First-principles data

r2SCAN gives N on As's site next to a vacancy of As in zinc-blende GaAs (F-43m) (charge +1, C1 symmetry, local vibrational mode: the 3rd highest of 3) (remark: the cell may be too small) a harmonic wavenumber shift Δν for ¹⁵N-for-¹⁴N substitution at the defect's nitrogen atom of -12.9 1/cm.